r2SCAN on HSE06 geometries run on cubic Y2O3 [Ia-3], Zn on Y's site, charge 0, spin 1/2, on the Y site with 6 O at a mean 2.28 Å, about C1 symmetry, nucleus: Y with 6 O at 2.25 to 2.29 Å, 2.26 Å from the atom with the most spin (remark: a lower, rearranged state exists; the isotropic part lacks core polarization) finished: A_iso(⁸⁹Y) = 8.35 MHz, axial component b of the ⁸⁹Y hyperfine tensor (where A∥ = a + 2b) = 0.13 MHz